Compound & Space group & Case & Theory & Remark & Result \\
\hline
TiRuSi & Ima2 & r2SCAN structure, axes c < a < b & DFT (PBEsol) & - & ρ₀λ product along a (constant mean free path approximation) 18.1 ×10⁻¹⁶ Ω m²; ρλ along the b axis at constant λ 63.6 ×10⁻¹⁶ Ω m²; ρλ along the c axis at constant λ 54.4 ×10⁻¹⁶ Ω m²; resistivity × mean free path (constant MFP, based on direction-averaged conductivity) 33.6 ×10⁻¹⁶ Ω m² \\
HfOsP & P-62m & r2SCAN structure & r2SCAN + SOC & - & ρ₀λ product along a (constant mean free path approximation) 35.7 ×10⁻¹⁶ Ω m²; ρλ along the c axis at constant λ 9.74 ×10⁻¹⁶ Ω m²; resistivity × mean free path (constant MFP, based on direction-averaged conductivity) 18.9 ×10⁻¹⁶ Ω m² \\
Mg2Tl & P-62m & r2SCAN structure & r2SCAN + SOC & - & ρ₀λ product along a (constant mean free path approximation) 21.0 ×10⁻¹⁶ Ω m²; ρλ along the c axis at constant λ 11.8 ×10⁻¹⁶ Ω m²; resistivity × mean free path (constant MFP, based on direction-averaged conductivity) 16.6 ×10⁻¹⁶ Ω m² \\
Heusler ScNi2Sn & Fm-3m & r2SCAN structure & r2SCAN + SOC & - & ρ₀λ product (constant mean free path approximation) 13.0 ×10⁻¹⁶ Ω m² \\
Ir5Sn7 & I4mm & r2SCAN structure & r2SCAN + SOC & - & ρ₀λ product along a (constant mean free path approximation) 26.0 ×10⁻¹⁶ Ω m²; ρλ along the c axis at constant λ 38.1 ×10⁻¹⁶ Ω m²; resistivity × mean free path (constant MFP, based on direction-averaged conductivity) 29.0 ×10⁻¹⁶ Ω m² \\
CaPd2As2 & I4/mmm & r2SCAN structure & LAK & - & ρ₀λ product along a (constant mean free path approximation) 17.3 ×10⁻¹⁶ Ω m²; ρλ along the c axis at constant λ 10.8 ×10⁻¹⁶ Ω m²; resistivity × mean free path (constant MFP, based on direction-averaged conductivity) 14.4 ×10⁻¹⁶ Ω m² \\
LuCuSi & P63/mmc & r2SCAN structure & LAK & - & ρ₀λ product along a (constant mean free path approximation) 21.8 ×10⁻¹⁶ Ω m²; ρλ along the c axis at constant λ 43.6 ×10⁻¹⁶ Ω m²; resistivity × mean free path (constant MFP, based on direction-averaged conductivity) 26.1 ×10⁻¹⁶ Ω m² \\
YPb2 & Cmcm & r2SCAN structure, axes c < a < b & LAK & - & ρ₀λ product along a (constant mean free path approximation) 17.2 ×10⁻¹⁶ Ω m²; ρλ along the b axis at constant λ 20.2 ×10⁻¹⁶ Ω m²; ρλ along the c axis at constant λ 11.6 ×10⁻¹⁶ Ω m²; resistivity × mean free path (constant MFP, based on direction-averaged conductivity) 15.5 ×10⁻¹⁶ Ω m² \\
Rh2Al9 & P21/c & r2SCAN structure, axes a < b < c & hybrid DFT (HSE06) & - & resistivity × mean free path (constant MFP, based on direction-averaged conductivity) 27.2 ×10⁻¹⁶ Ω m² \\
CaCd2 & P63/mmc & r2SCAN structure & DFT (r2SCAN) & - & ρ₀λ product along a (constant mean free path approximation) 18.6 ×10⁻¹⁶ Ω m²; ρλ along the c axis at constant λ 18.2 ×10⁻¹⁶ Ω m²; resistivity × mean free path (constant MFP, based on direction-averaged conductivity) 18.5 ×10⁻¹⁶ Ω m² \\
Hf5Ge3 & P63/mcm & r2SCAN structure & LAK & - & ρ₀λ product along a (constant mean free path approximation) 31.0 ×10⁻¹⁶ Ω m²; ρλ along the c axis at constant λ 15.9 ×10⁻¹⁶ Ω m²; resistivity × mean free path (constant MFP, based on direction-averaged conductivity) 23.5 ×10⁻¹⁶ Ω m² \\
Heusler Ni2ScAl & - & r2SCAN structure & DFT (PBEsol) & - & ρ₀λ product (constant mean free path approximation) 8.92 ×10⁻¹⁶ Ω m² \\
ThCr2Si2-type YIr2Si2 & - & - & DFT (r2SCAN) & not checked against measurements & ρ₀λ product along a (constant mean free path approximation) 21.1 ×10⁻¹⁶ Ω m²; ρλ along the c axis at constant λ 12.0 ×10⁻¹⁶ Ω m²; direction-averaged ρ₀λ product (constant mean free path approximation) 16.9 ×10⁻¹⁶ Ω m² \\
Al3Ir & P63/mmc & - & TASK & not checked against measurements; the lattice has imaginary phonons at 295 K in one or more functionals & ρ₀λ product along a (constant mean free path approximation) 38.9 ×10⁻¹⁶ Ω m²; ρλ along the c axis at constant λ 26.9 ×10⁻¹⁶ Ω m²; direction-averaged ρ₀λ product (constant mean free path approximation) 33.9 ×10⁻¹⁶ Ω m² \\
Li2AgAl & F-43m & r2SCAN structure & DFT (r2SCAN) & - & ρ₀λ product (constant mean free path approximation) 8.88 ×10⁻¹⁶ Ω m² \\
Cu3SbSe4 & I-42m & r2SCAN structure & r2SCAN + SOC & - & ρ₀λ product along a (constant mean free path approximation) 49.8 ×10⁻¹⁶ Ω m²; ρλ along the c axis at constant λ 75.9 ×10⁻¹⁶ Ω m²; resistivity × mean free path (constant MFP, based on direction-averaged conductivity) 56.2 ×10⁻¹⁶ Ω m² \\
LaPdAs & P63/mmc & r2SCAN structure & DFT (r2SCAN) & - & ρ₀λ product along a (constant mean free path approximation) 108 ×10⁻¹⁶ Ω m²; ρλ along the c axis at constant λ 403 ×10⁻¹⁶ Ω m²; resistivity × mean free path (constant MFP, based on direction-averaged conductivity) 143 ×10⁻¹⁶ Ω m² \\
Sr3Ag2 & R-3 & r2SCAN structure & r2SCAN + SOC & - & ρ₀λ product along a (constant mean free path approximation) 35.3 ×10⁻¹⁶ Ω m²; ρλ along the c axis at constant λ 25.5 ×10⁻¹⁶ Ω m²; resistivity × mean free path (constant MFP, based on direction-averaged conductivity) 31.3 ×10⁻¹⁶ Ω m² \\
Cu3Au-type ZrIr3 & - & - & RPBE & not checked against measurements & ρ₀λ product (constant mean free path approximation) 8.25 ×10⁻¹⁶ Ω m² \\
ZrNiSi & Pnma & r2SCAN structure, axes b < a < c & LAK & - & ρ₀λ product along a (constant mean free path approximation) 138 ×10⁻¹⁶ Ω m²; ρλ along the b axis at constant λ 77.7 ×10⁻¹⁶ Ω m²; ρλ along the c axis at constant λ 99.1 ×10⁻¹⁶ Ω m²; resistivity × mean free path (constant MFP, based on direction-averaged conductivity) 99.4 ×10⁻¹⁶ Ω m² \\
ZrCo2Si2 & I4/mmm & - & DFT (r2SCAN) & not checked against measurements & ρ₀λ product along a (constant mean free path approximation) 16.8 ×10⁻¹⁶ Ω m²; ρλ along the c axis at constant λ 8.69 ×10⁻¹⁶ Ω m²; direction-averaged ρ₀λ product (constant mean free path approximation) 12.8 ×10⁻¹⁶ Ω m² \\
Ir6Sn5B2 & P-62m & r2SCAN structure & r2SCAN + SOC & - & ρ₀λ product along a (constant mean free path approximation) 41.2 ×10⁻¹⁶ Ω m²; ρλ along the c axis at constant λ 21.7 ×10⁻¹⁶ Ω m²; resistivity × mean free path (constant MFP, based on direction-averaged conductivity) 31.7 ×10⁻¹⁶ Ω m² \\
CoGa3 & P42/mnm & r2SCAN structure & DFT (r2SCAN) & - & ρ₀λ product along a (constant mean free path approximation) 36.1 ×10⁻¹⁶ Ω m²; ρλ along the c axis at constant λ 31.2 ×10⁻¹⁶ Ω m²; resistivity × mean free path (constant MFP, based on direction-averaged conductivity) 34.3 ×10⁻¹⁶ Ω m² \\
PbTa3S6 & P63/mcm & r2SCAN structure & hybrid DFT (HSE06) & - & ρ₀λ product along a (constant mean free path approximation) 26.6 ×10⁻¹⁶ Ω m²; ρλ along the c axis at constant λ 513 ×10⁻¹⁶ Ω m²; resistivity × mean free path (constant MFP, based on direction-averaged conductivity) 38.9 ×10⁻¹⁶ Ω m² \\